Simulation summary

[DD-r2SCANH] Cd3Mg2S3Se2 (space group Cm), nitrogen substitutional on sulfur (NS) (next to 1 Cd and 3 Mg), on 1 of 9 sublattice sites (remark: doubtful: the run may have ended in a false, metastable or unconverged electronic or spin state): net μ_spin per cell = 0.000 μ_B, largest local spin magnetic moment μ_spin = 0.108 μ_B
[PBEsol] La3Pd (space group Cmcm), (110) surface, 11.0 Å film: density of states N(E) averaged over approximately EF ± 0.4 eV = 1.403 states/eV per atom
[HSE06] Pd4W (space group R-3m), neutral hydrogen at an interstitial site (H_i), supercell of 35 atoms: density of states N(E) averaged over approximately EF ± 0.4 eV = 0.743 states/eV per atom
[HSE06] IrTiP (space group P31m): calculated energy gap between occupied and unoccupied states = 0.000 eV
[r2SCAN+SOC] Ga4In3P7 (space group R3m) (remark: doubtful: it includes the strain energy of another functional's geometry): E_form = -0.4 eV/atom
[HSE06] Au2Zr, (100) slab, ~7 Å thick, outermost Au replaced by Cu: calculated energy gap = 0.0 eV
[HSE06+D3(BJ)] Sn2GeS2Se4 (space group P3m1), bismuth substitutional on tin (BiSn) (next to 3 S and 3 Se), on 1 of 8 sublattice sites: calculated energy gap between occupied and unoccupied states = 0.000 eV
[r²SCAN] YPd2Au8 (space group C2/m), (100) surface, 14.4 Å film: density of states N(E) averaged over approximately EF ± 0.2 eV = 0.341 states/eV per atom
[PBEsol] YBaF5 (space group P4/mmm): calculated largest eigenvalue gap in the neighborhood of the Fermi level = 6.539 eV, calculated energy gap between occupied and unoccupied states = 6.539 eV
[SOGGA] CuFe2Zr3, (110) slab, thickness ≈ 9 Å: density of states N(E) averaged over approximately EF ± 0.2 eV = 0.863 states/eV per atom
[r²SCAN] SnMoTi(110) (space group I4/mmm), film thickness 6.7 Å: mean nearest-neighbour distance = 2.713 Å, vertical distance between the film's topmost and bottommost nuclei = 4.784 Å, shortest nearest-neighbor distance = 2.569 Å
[r²SCAN] AlGaAsSb (space group P-4m2), neutral aluminum monovacancy (VAl) (next to 4 As), relative to the pure elements, supercell of 32 atoms: ΔEf = 3.8 eV